PET-MAD-S 1.6 (machine-learned potential) run on Mg3P2 (space group Pn-3m), (111) surface, 3.5 Å film finished: γ_surf = 0.55 J m⁻²
PBEsol run on wulfenite (PbMoO4) (space group I41/a) finished: theoretical minimum direct energy gap = 2.708 eV
r2SCAN run on SiGe (space group Pmma), (100) surface, 9.9 Å film, hydrogen-capped (remark: doubtful: it includes the strain energy of another functional's geometry) finished: surface energy referenced to the bulk and molecular H₂ = 0.232 J m⁻²
PBEsol run on HfReSi (space group P-62m), Ga substituting for Si (9-fold site), 11.1% Ga finished: electronic density of states near the Fermi level (within about 0.4 eV) = 0.369 states/eV per atom
HSE03 run on Cd₃Zn₃S₅Te (space group P3m1) finished: theoretical widest DOS gap near the Fermi level EF = 0.950 eV, theoretical gap between the highest occupied and lowest unoccupied levels = 0.950 eV
LDA run on MnBi2P2I2 (space group R-3m) (remark: doubtful: it includes the strain energy of another functional's geometry) finished: heat of formation = -0.15 eV atom⁻¹
r2SCAN run on PtNi₂, (001)-oriented film, about 12 Å thick ({110} on the underlying cubic axes), with Cu for the outermost Ni finished: electronic density of states near the Fermi level (within about 0.2 eV) = 0.952 states/eV per atom, spin polarisation near the Fermi level = -63.00 %, maximum local spin moment = 0.893 μ_B
PBE run on Cs₂NaTaS₄ (space group Fddd) finished: me* = 1.41 m_e
PBE run on defect chalcopyrite zinc thiogallate finished: unit-cell parameter a = 5.374 Å, lattice parameter c = 10.51 Å [expt.: a = 5.274, c = 10.44 Å (defect chalcopyrite, 298 K, structure uncertain)]
PBEsol run on SrCa₅SnGeO₂ (space group Amm2) finished: V/N = 21.8 Å³/atom
PBE run on MoSi₃C₄ (space group P3m1), point defect Va_Si⁰ (site 3 of 3), 32-atom cell, from the pure elements (remark: doubtful: it includes the strain energy of another functional's geometry) finished: ΔEf = 5.36 eV
MACE-MPA-0 (machine-learned potential) run on lithium fluoride (space group Fm3̄m), point defect Cd_Li, 1 in 16 finished: energy of substitution = 4.12 eV
PBEsol run on In₂GaAlAs₄ (space group I4̄), point defect Sn_Al, 1 in 4 finished: unit-cell parameter a = 5.940 Å, lattice parameter c = 11.76 Å, average distance from the impurity site to the 4 nearest atoms = 2.637 Å, atomic volume change ΔΩ/Ω0 = 2.493 %
AM05 run on rutile titania (space group P4₂/mnm), point defect F_O, 1 in 16 finished: theoretical widest DOS gap near the Fermi level EF = 2.032 eV, theoretical gap between the highest occupied and lowest unoccupied levels = 0.000 eV [expt.: undoped TiO2 (rutile, P42/mnm): band gap 3.0 eV]
PBE run on hafnium titanate (space group P2/c) finished: theoretical energy band gap = 2.91 eV [expt.: HfTiO4 (orthorhombic, Pbcn): optical gap 3.42 eV (film, annealed, indirect allowed transition, XPS Hf:Ti 0.38:0.62, optical absorption)]
r2SCAN run on LaLuSc₂Al₄O₁₂ (space group C2/m) (remark: doubtful: it includes the strain energy of another functional's geometry) finished: energy of mixing ΔE_mix (reference states: LaScAl₂O₆ and LuScAl₂O₆, both in space group P3̄m1) = -8.384 meV/atom
PBE run on face-centered cubic gold, point defect Va_Au⁰, 27-atom cell, from the pure elements (remark: doubtful: it includes the strain energy of another functional's geometry) finished: ΔEf = 0.35 eV [expt.: Au (Fm-3m): vacancy formation energy 0.94 eV (monovacancy formation enthalpy, quenching)]
HSE06 run on WRuO₄, (100)-oriented film, about 10 Å thick ({110} on the underlying tetragonal axes), with Se for the outermost O finished: net magnetization = 0.21 Bohr magnetons per atom
PBEsol run on LiRh (space group P6̄m2) finished: electronic density of states near the Fermi level (within about 0.2 eV) = 0.764 states/eV per atom, avg. Fermi velocity vF = 4.361 10⁵ m/s
r2SCAN run on SnSi₂Ge₃ (space group Pmn2₁) finished: V/N = 23.5 Å³/atom
PBE run on double perovskite barium ferromolybdate, point defect W_Mo, 1 in 4 finished: unit-cell parameter a = 8.147 Å, average distance from the impurity site to the 6 nearest atoms = 1.953 Å, atomic volume change ΔΩ/Ω0 = 0.287 %
revPBE run on WGeSi (space group Cmmm), (100) slab, 9.2 Å film (remark: doubtful: it includes the strain energy of another functional's geometry) finished: γ_surf = 1.72 J m⁻²
rev-vdW-DF2 run on SnGe3SSe3 (space group R3m), sheet, 1 layer finished: heat of formation = -0.22 eV atom⁻¹
r2SCAN run on Ga₂NAs (space group Pmn2₁), (100) slab, 5.4 Å film finished: ionization potential = 5.43 eV